| Formula | Symmetry | Case | Theory | Formation energy from the elements [eV atom⁻¹] |
|---|---|---|---|---|
| Y2TaSnC2 | No. 194 | - | r²SCAN | -0.7 |
| Ca8As2S5 | No. 12 | spin-restricted | r²SCAN | -2.1 |
| double perovskite Sr2AlTaO6 | - | - | HSE | -3.2 |
| MoB2O6 | No. 5 | - | r²SCAN | -2.3 |
| LiTaAl2 | P4/mmm | - | GGA-PBEsol | -0.2 |
| BaSrBiScO6 | No. 82 | - | r²SCAN | -2.7 |
| Ru4Ge3Si | No. 146 | - | HSE | -0.6 |
| KCuGeP2 | I-4m2 | - | r²SCAN | -0.2 |
| Cs3Ga2BTe2S4 | No. 15 | - | r2SCAN+rVV10 | -1.0 |
| Mg5Tl2In12Si5Sb4P20 | No. 5 | - | r²SCAN | -0.4 |
| La2BC | No. 12 | - | r²SCAN | -0.4 |
| Cs2RbAl2AsSe3 | No. 31 | - | r2SCAN+rVV10 | -1.1 |
| CsSi21As3 | No. 6 | - | r²SCAN | 0.0 |
| Ba16Sr7CuU8O48 | P-1 | - | HSE | -3.1 |
| Rh3Ge2 | No. 164 | - | r²SCAN | -0.5 |
| NaFe2Ni | Cmcm | - | r²SCAN | 0.5 |